Simulation summary

bare monoclinic HfO2(-111), surface Hf atom (bonded to 6 O, and to F of the adsorbate; 1.4 Å below the adsorbate-free surface's top heavy atom; one of 2 alike) beside intact adsorbed SiF4, coverage 0.76 per nm² by HSE06 ΔSCF on r2SCAN+rVV10 geometries (remark: its lab check passed, but had no case like this; at best metastable, as a reacted form is lower; less sure for a transition metal in a compound) → core-level Hf 4f7/2 binding-energy shift (relative to the substrate's own line) 0.26 eV